DFT results

Compound  Symmetry  System  Functional  Remark  Result
ordered TaW₀.₅Mo₀.₅S₄  P3m1  vanadium dopant on a Ta site (site 1 of 2), 1/6 substitution  r2SCAN+rVV10  doubtful: the run may have ended in a false, metastable or unconverged electronic or spin state  density of states N(E) averaged over approximately EF ± 0.4 eV 0.211 states/eV per atom; spin polarization around the Fermi energy -1.47 %; total spin magnetic moment of the cell 1.727 μB
La₂PtCu₃Al₄  C222  -  r2SCAN+rVV10  -  density of states N(E) averaged over approximately EF ± 0.4 eV 0.601 states/eV per atom
Ta4CN3  P-6m2  O substituting for N (site 1 of 2), 1 in 12  DFT (PBEsol)  -  density of states N(E) averaged over approximately EF ± 0.4 eV 0.290 states/eV per atom
TiAlNb₂C₄  P-1  neutral Al_{Nb} center, cell size N_atoms = 32  r2SCAN+D3(BJ)-ATM  -  density of states N(E) averaged over approximately EF ± 0.4 eV 0.183 states/eV per atom
YScAsSe  R3m  -  r2SCAN meta-GGA  -  density of states N(E) averaged over approximately EF ± 0.4 eV 0.458 states/eV per atom
Ba₃NiN₂O  P4/mmm  Cl_{O} center, 1/4 substitution  DFT (PBEsol)  -  density of states N(E) averaged over approximately EF ± 0.4 eV 0.382 states/eV per atom; spin polarization around the Fermi energy -31.39 %; total spin magnetic moment of the cell 6.968 μB; maximum site-projected spin moment 0.832 μB
TaPt₂SSe₅  Cm  neutral V_{Pt} center (next to 1 S and 5 Se), cell size N_atoms = 36  r2SCAN+rVV10  -  density of states N(E) averaged over approximately EF ± 0.4 eV 0.264 states/eV per atom
Zr3TaTe8  R-3m  neutral Zr vacancy, 24-atom cell  r2SCAN+D3(BJ)  -  density of states N(E) averaged over approximately EF ± 0.4 eV 0.463 states/eV per atom
SrLa2Ag2Al7  C2/m  neutral La vacancy, 36-atom cell  HSE06 hybrid DFT  -  density of states N(E) averaged over approximately EF ± 0.4 eV 0.361 states/eV per atom
Fe₅Si  P-3m1  Sn_{Si} center, 1/6 substitution  r2SCAN meta-GGA  -  density of states N(E) averaged over approximately EF ± 0.4 eV 0.633 states/eV per atom; spin polarization around the Fermi energy -34.99 %; total spin magnetic moment of the cell 70.28 μB; maximum site-projected spin moment 2.581 μB
YCu₂O₄  C2/c  Ni_{Cu} center, 1/8 substitution  DFT (PBEsol)  doubtful: it relaxed to a cell whose proportions differ from the given one's by over 8%  density of states N(E) averaged over approximately EF ± 0.4 eV 0.410 states/eV per atom; spin polarization around the Fermi energy 16.97 %; total spin magnetic moment of the cell 2.265 μB; maximum site-projected spin moment 0.256 μB
TaMnGa₂  P4/mmm  neutral Heᵢ center, cell size N_atoms = 32  DFT (PBEsol)  -  density of states N(E) averaged over approximately EF ± 0.4 eV 0.514 states/eV per atom; spin polarization around the Fermi energy -5.64 %; maximum site-projected spin moment 2.783 μB